DFT results

L12 Ni3Si
functional: r2SCAN
interband ε2 (3 eV): 9.3
interband ε2 (5 eV): 7.9

orthorhombic Y3RhIr2Zn2In in No. 38
functional: r2SCAN
interband ε2 (0.5 eV): 84
interband ε2 (0.75 eV): 57
interband ε2 (1 eV): 32
interband ε2 (1.25 eV): 36
interband ε2 (1.5 eV): 32
interband ε2 (2 eV): 19

orthorhombic Sr3Mg2In3 in No. 63
functional: r2SCAN
interband ε2 (0.5 eV): 55
interband ε2 (0.75 eV): 28
interband ε2 (1 eV): 23
interband ε2 (1.25 eV): 28
interband ε2 (1.5 eV): 22
interband ε2 (2 eV): 17

monoclinic Ni7In2GaAs2 in No. 12
functional: r2SCAN
interband ε2 (3 eV): 12
interband ε2 (5 eV): 7.5

monoclinic CuAu2ZnGa in No. 11
functional: r2SCAN
interband ε2 (0.5 eV): 105
interband ε2 (0.75 eV): 73
interband ε2 (1 eV): 59
interband ε2 (1.25 eV): 39
interband ε2 (1.5 eV): 31
interband ε2 (2 eV): 20

rhombohedral ScZrNS in No. 160
functional: r2SCAN
interband ε2 (0.5 eV): 49
interband ε2 (0.75 eV): 42
interband ε2 (1 eV): 28
interband ε2 (1.25 eV): 22
interband ε2 (1.5 eV): 18
interband ε2 (2 eV): 14

Sr3Pt4Sb4 in Immm
functional: r²SCAN+rVV10
interband ε2 (3 eV): 8.4
interband ε2 (5 eV): 6.3

orthorhombic Ca2ZrRh3 in No. 65
functional: r2SCAN
interband ε2 (3 eV): 9.0
interband ε2 (5 eV): 9.2